gaseous MnCp(CO)(NH3), name: ammine(carbonyl)(cyclopentadienyl)manganese; ωB97M-V//ωB97X-D3(BJ) (remark: a ground state's spin is unsure); manganese 3d content of the orbital vacated by vertical electron removal 68 %; carbon 2p content of the orbital vacated by vertical electron removal 19 %; oxygen 2p content of the orbital vacated by vertical electron removal 12 %; RMS radius of the vertically ionized orbital 1.4 angstrom